## Ta3 W1 [Immm, no. 71], dilute Hf dopant
DFT (r2SCAN) results
Hf solution enthalpy: 0.39 eV
dissolution energy of hafnium at saturation: 0.41 eV
change in supercell volume due to one Hf atom: 3.1 Å^3

## Ti2InN [P63/mmc], dilute Hf solute
DFT (r2SCAN) results
Hf solution enthalpy: -0.58 eV
dissolution energy of hafnium at saturation: 0.17 eV
change in supercell volume due to one Hf atom: 5.2 Å^3

## N3 Sc1 Ti2 [Immm, no. 71], dilute Hf dopant
DFT (r2SCAN) results
Hf solution enthalpy: -2.85 eV
dissolution energy of hafnium at saturation: 0.60 eV
change in supercell volume due to one Hf atom: 5.1 Å^3